First-principles data

Crystal, Symmetry, System, Theory, Result
In2BiSe4, Imma, "Sb substituting for Se (next to 1 Bi and 3 In), 1 in 16", HSE06, density of states N(E) averaged over approximately EF ± 0.4 eV 0.189 states/eV per atom
monoclinic VSnS4, "P2/c, monoclinic", "neutral v_S (next to 2 Sn and 1 V), 24-site supercell", r2SCAN, density of states N(E) averaged over approximately EF ± 0.4 eV 0.234 states/eV per atom; spin polarization P close to the Fermi level 93.18 %; total spin moment per cell 6 μ_B; highest spin moment of any atom 1.629 μ_B
SrCuTeO6, P312, "neutral H interstitial, 27-atom cell", r2SCAN+D3(BJ)-ATM, density of states N(E) averaged over approximately EF ± 0.4 eV 0.154 states/eV per atom; spin polarization P close to the Fermi level 66.50 %; total spin moment per cell 4 μ_B; highest spin moment of any atom 1.009 μ_B
cubic MgHfFe4, "F-43m, cubic", "Zr_Hf, on 1 of 4 sublattice sites", optPBE-vdW, density of states N(E) averaged over approximately EF ± 0.4 eV 0.919 states/eV per atom; spin polarization P close to the Fermi level -5.30 %; total spin moment per cell 23.94 μ_B; highest spin moment of any atom 1.678 μ_B
monoclinic Ba2YS3, "C2/m, monoclinic", -, SG4, density of states N(E) averaged over approximately EF ± 0.4 eV 0.320 states/eV per atom
cubic ZrSc3N4, "Pm-3m, cubic", "neutral V_Zr, 32-site supercell", rev-vdW-DF2, density of states N(E) averaged over approximately EF ± 0.4 eV 0.052 states/eV per atom
monoclinic GaAlNAs, "Cm, monoclinic", "Pb_Ga (next to 3 N), on 1 of 9 sublattice sites", LDA, density of states N(E) averaged over approximately EF ± 0.4 eV 0.149 states/eV per atom
tetragonal YCu2P2, "P4/nmm, tetragonal", -, mTASK, density of states N(E) averaged over approximately EF ± 0.4 eV 0.193 states/eV per atom